First-principles data

compound & case & method & remark & result \\
\hline
CH3NHCCH2(ads) on Co(0001) & - & RPBE//rev-vdW-DF2 & the same calculation in rev-vdW-DF2 missed its lab check & formation energy (against CH4(g), NH3(g) and H2(g)) 4.32 eV \\
an interstitial O2 molecule in amorphous In-Zn oxide (In:Zn = 1:3) & at a site beside a void where it rests at charge 0 as a triplet O2 molecule, with O bonded to Zn at 2.23 Å, and O bonded to In at 2.48 Å, Fermi level at the conduction band minimum, against O2 gas & DD-PBE0 & a learned potential made the glass; not checked against measurements, and a related check on crystals missed; without dispersion; one site in one model & formation energy (charge 0) 1.99 eV; formation energy (charge -1) 0.47 eV; formation energy (charge -2) 0.00 eV \\